## hexagonal YNi4Cu(10-10) slab (#187)
learned potential, on a structure that it relaxed and DFT didn't results
adsorption energy of N by a learned potential, on a structure that it relaxed and DFT didn't: -1.12 eV

## LiTi2Ru3Si3 (Amm2), (011) surface
learned potential, on a structure that it relaxed and DFT didn't results
adsorption energy of N by a learned potential, on a structure that it relaxed and DFT didn't: -1.71 eV

## Rh4Pt2AuBe3 (P4mm), (001) surface
learned potential, on a structure that it relaxed and DFT didn't results
adsorption energy of N by a learned potential, on a structure that it relaxed and DFT didn't: 0.78 eV
adsorption energy of O by a learned potential, on a structure that it relaxed and DFT didn't: 1.65 eV
adsorption energy of N less that of O by a learned potential, on a structure that it relaxed and DFT didn't: -0.87 eV

## tetragonal LaOsIrP2(001) slab (#129)
learned potential, on a structure that it relaxed and DFT didn't results
adsorption energy of N by a learned potential, on a structure that it relaxed and DFT didn't: -0.37 eV
adsorption energy of O by a learned potential, on a structure that it relaxed and DFT didn't: -1.40 eV
adsorption energy of N less that of O by a learned potential, on a structure that it relaxed and DFT didn't: 1.02 eV